Compound  Symmetry  Case  experiment  Theory  Result
ZrTiSnS6  R-3  ordered R-3 structure with 100% unlike-atom pairs  -  HSE06+D3  D_calc 3.738 g/cm³; nearest-neighbor distance averaged over all atoms 2.461 Å; cell parameter a 6.195 Å; lattice parameter c 36.10 Å
VPt3  Pmmn  -  -  r2SCAN  D_calc 18.03 g/cm³; nearest-neighbor distance averaged over all atoms 2.701 Å; cell parameter a 4.463 Å; lattice constant b 5.483 Å; lattice parameter c 4.789 Å; average V-site bond length (12 nearest neighbors) 2.741 Å
CePt4In  F-43m  +2% (001) biaxial strain  -  r2SCAN  D_calc 15.27 g/cm³; nearest-neighbor distance averaged over all atoms 2.822 Å; shortest bond length from Ce to its first coordination sphere 3.119 Å; maximum distance from Ce to its first-shell neighbors 3.320 Å; (001) out-of-plane strain -2.262 %
CaFeF5  Immm  -  CaFeF5 (P21/c): density = 3.22 g/cm³  r2SCAN  D_calc 3.057 g/cm³; nearest-neighbor distance averaged over all atoms 1.959 Å; cell parameter a 3.863 Å; lattice constant b 6.557 Å; lattice parameter c 8.190 Å; average Fe-site bond length (6 nearest neighbors) 1.924 Å